When an O atom (bonded to 1 In, 1 Ga and 1 Zn; 2.80 Å from the defect) at interstitial H (charge -1; as H on metal; nearest metals Zn at 1.7 Å, In at 1.9 Å, Ga at 2.9 Å, In at 3.1 Å and Ga at 3.5 Å) in amorphous InGaZnO4 (cooled at 270 K/ps) is calculated with r2SCAN meta-GGA (remark: not checked against measurements; a learned potential made the glass; usually not the lowest form at this charge; includes a lasting rearrangement of the glass; without the cell's charged background, about 0.2 eV higher per unit of positive charge; with the core hole its sign may differ), the initial-state oxygen 1s core-electron binding energy minus its mean value in the film without defects is -0.70 eV and the O 1s binding energy shift in the initial-state approximation, relative to the same atom without the defect is -0.09 eV.